At the revTPSS level, Zr on the W site in hexagonal Laves phase Be2W (1 in 12) (remark: doubtful: it includes the strain energy of another functional's geometry) shows a substitution energy E_sub of 1.3 eV.

At the PBEsol+DMFT level, a neutral Ge vacancy in Fe6BGe2 [P-62m] (27-atom cell) shows a largest paramagnetic-state d-shell local moment at long times of 1.811 μB and a largest instantaneous d-shell moment m_inst of 2.328 μB.

At the r2SCAN level, a film, in (100) orientation, of V3C (about 8 Å thick) shows a net magnetic moment μ of 0.2 μ_B/atom.

According to PBEsol+DMFT, Cu3Au-type VIr3 has a largest paramagnetic-state d-shell local moment at long times of 0.109 μB and a largest instantaneous d-shell moment m_inst of 1.817 μB.

At the PBEsol+D3 level, ordered K0.5Na0.5CaBr3 [R3] shows a direction-averaged hole mass m_h (harmonic mean) of 0.856 m₀.

According to PBEsol+U, Re on the Mn site in a sheet of MgMn2O8 (1 in 6) (remark: doubtful) has a CBM depth below vacuum of 6.4 eV.

According to r2SCAN+rVV10, a neutral Al vacancy in TiFeNiAl [F-43m] (32-atom cell) has a DOS near E_F (about ±0.4 eV) of 0.501 states/eV per atom, a spin polarization near the Fermi level of 36.61 %, a net magnetic moment of the simulation cell (spin only) of 5.009 μB and a maximum site-projected spin moment of 1.018 μB.

According to r2SCAN, a neutral Pt vacancy (site 1 of 4) in Sc2Pt9Zn [P4/mmm] (24-atom cell) has an average nearest-neighbor outward relaxation at the defect site of -0.035 Å and a largest displacement magnitude among host-lattice atoms of 0.055 Å.

According to PBEsol, Si substituting for As (site 1 of 3) in AgGe2As3 [Cc] (1 in 18) has a computed HOMO-LUMO energy gap ΔE_HL of 0.000 eV.

At the r2SCAN level, a neutral O interstitial in Cs2LaLuS4 [P-3m1] (32-atom cell) shows a largest displacement magnitude among host-lattice atoms of 0.309 Å.

At the r2SCAN level, a neutral Se vacancy (site 3 of 3) in ordered Mg0.5Zn0.5S0.625Se0.375 [P3m1] (48-atom cell, from the pure elements) shows an energy of formation of 4.1 eV.

According to PET-OMat-S (machine-learned potential), TiAlNb2C4 [C2/m] has an E_f of -0.4 eV atom⁻¹.

At the HISS level, the (010) facet of La3FeAu [C2/m] (3.8 Å film) shows a computed E_gap of 0.0 eV.

At the PBEsol level, Cu on the Ag site in NbAgIn2 [P4/mmm] (1 in 8) shows a substitution energy E_sub of 0.1 eV.

According to WC, the (001) facet of TiW2 [I4/mmm] (19.0 Å film) has a DOS near E_F (about ±0.2 eV) of 1.102 states/eV per atom.

According to PBEsol+DMFT, Ba3Ti2O6 [I4/mmm] has a largest paramagnetic-state d-shell local moment at long times of 0.277 μB, a largest instantaneous d-shell moment m_inst of 1.304 μB and a quasiparticle mass enhancement of 1.418.